INT1 for F⁻-mediated W–O bond cleavage in WO2(OH)–OWO2OH (WO3 cluster model) in water, 4 further explicit waters, etchant at 1 mol/L, a path on which the metal first binds the new group; at this point: with the bond whole and a new group other than water on the metal / ωB97M-V/SMD//B3LYP-D4 / W-O Wiberg bond order (bond to the leaving group) 0.74 / intrinsic atomic orbital charge on the central W 2.08 e / intrinsic atomic orbital charge on the leaving O -0.84 e / W-F Wiberg bond order (new bond) 0.34